T′-La₂CuO₄ in I4/mmm, Sb atom occupying a Cu lattice site (SbCu), substitution level 1/5 / r²SCAN+D3(BJ)-ATM (remark: doubtful: the average over energy may be far from the value at the Fermi level itself, and can even change the other way) / D(E) averaged from about 0.4 eV below to about 0.4 eV above EF 0.102 states/eV per atom
orthorhombic Rh₅PtAl₆ in Cmmm, neutral Al vacancy (VAl) (next to 6 Al, 2 Pt and 6 Rh), cell size N_atoms = 36 / r²SCAN / D(E) averaged from about 0.4 eV below to about 0.4 eV above EF 0.271 states/eV per atom
hexagonal Nb₃Te₄ in P6₃/m, Sc atom occupying a Nb lattice site (ScNb), 8.33% Sc-doped / HSE12 / D(E) averaged from about 0.4 eV below to about 0.4 eV above EF 0.183 states/eV per atom
tetragonal Mg₂HfIn in P4/mmm, Nb atom occupying a Hf lattice site (NbHf), substitution level 1/8 / r²SCAN+SOC / D(E) averaged from about 0.4 eV below to about 0.4 eV above EF 0.406 states/eV per atom
tetragonal La₂Au₄Ga₃Sb in P4̄m2 / PBEsol / D(E) averaged from about 0.4 eV below to about 0.4 eV above EF 0.490 states/eV per atom
monoclinic Ge₆Si₃C in Cm, Sn atom occupying a Ge lattice site (SnGe) (site 3 of 6), substitution level 1/18 / HSE06 / D(E) averaged from about 0.4 eV below to about 0.4 eV above EF 0.041 states/eV per atom
trigonal ordered Sr₀.₇₅Ca₀.₂₅Al₂ in P3m1, Pb atom occupying an Al lattice site (PbAl) (site 1 of 4), substitution level 1/24 / HSE06 / D(E) averaged from about 0.4 eV below to about 0.4 eV above EF 0.414 states/eV per atom
tetragonal CaIr₄Zn₈ in I4/mmm, Au atom occupying an Ir lattice site (AuIr), 25% Au-doped / PBEsol / D(E) averaged from about 0.4 eV below to about 0.4 eV above EF 0.390 states/eV per atom
monoclinic Ba₂CaPt₇B₂ in C2/m, neutral Pt self-interstitial (Ptᵢ), cell size N_atoms = 36 / r²SCAN / D(E) averaged from about 0.4 eV below to about 0.4 eV above EF 0.266 states/eV per atom
trigonal Ir₂Pt in P3̄m1 / PBEsol / D(E) averaged from about 0.4 eV below to about 0.4 eV above EF 1.159 states/eV per atom
Hf₂Zr₂S₅Te₃, As atom occupying a S lattice site (AsS) (site 3 of 5) in a sheet, substitution level 1/15 / r²SCAN+rVV10 / D(E) averaged from about 0.4 eV below to about 0.4 eV above EF 0.121 states/eV per atom
Sr2Au5Al5 in Pmmm / PBEsol+D3(BJ) / D(E) averaged from about 0.4 eV below to about 0.4 eV above EF 0.381 states/eV per atom
monoclinic Hf₅SnSb₂ in C2/c, Al atom occupying a Sn lattice site (AlSn), substitution level 1/4 / LDA / D(E) averaged from about 0.4 eV below to about 0.4 eV above EF 0.697 states/eV per atom
hexagonal TaNb₃C₂N₂ in P6̄m2 / HSEsol+SOC / D(E) averaged from about 0.4 eV below to about 0.4 eV above EF 0.317 states/eV per atom
monoclinic FeCo₂InN in P2/m / r²SCAN / D(E) averaged from about 0.4 eV below to about 0.4 eV above EF 0.457 states/eV per atom / spin polarization around the Fermi energy -56.25 % / largest on-site spin moment 2.275 Bohr magnetons
Y2Au2Pb in P42/mnm, Sn substituting for Pb, 1 in 8 / HSE06 / D(E) averaged from about 0.4 eV below to about 0.4 eV above EF 0.364 states/eV per atom
Ta5Si3N in P63/mcm / GAM / D(E) averaged from about 0.4 eV below to about 0.4 eV above EF 0.365 states/eV per atom
ZrAgAl in P31m, neutral Ag interstitial, 27-atom cell / MS-B86bl / D(E) averaged from about 0.4 eV below to about 0.4 eV above EF 0.561 states/eV per atom
orthorhombic Ir₂Pd₂CoNi₃Si₄ in Fmm2 / r²SCAN+rVV10 / D(E) averaged from about 0.4 eV below to about 0.4 eV above EF 0.484 states/eV per atom / energy of mixing ΔE_mix (reference states: IrPdNi₂Si₂ and IrPdCo₂Si₂, both in space group P4mm) 2.172 meV atom⁻¹
rhombohedral Sc₂Zr₃Zn₂ in R3m / HSE06 / D(E) averaged from about 0.4 eV below to about 0.4 eV above EF 0.466 states/eV per atom
rhombohedral Sc₃InS in R3̄m, Zn atom occupying an In lattice site (ZnIn), substitution level 1/7 / PBEsol / D(E) averaged from about 0.4 eV below to about 0.4 eV above EF 0.553 states/eV per atom
trigonal ordered Sn₀.₅Ge₀.₄₃₇₅Si₀.₀₆₂₅ in P3m1, neutral Sn vacancy (VSn) (site 4 of 8), cell size N_atoms = 48 / PBEsol / D(E) averaged from about 0.4 eV below to about 0.4 eV above EF 0.209 states/eV per atom
tetragonal Ag₄Cu in I4/mmm, neutral Cu-on-Ag antisite (CuAg) (next to 8 Ag and 4 Cu), cell size N_atoms = 25 / PBEsol / D(E) averaged from about 0.4 eV below to about 0.4 eV above EF 0.259 states/eV per atom
Ca3InNSb2 in Immm / r²SCAN+SOC / D(E) averaged from about 0.4 eV below to about 0.4 eV above EF 0.116 states/eV per atom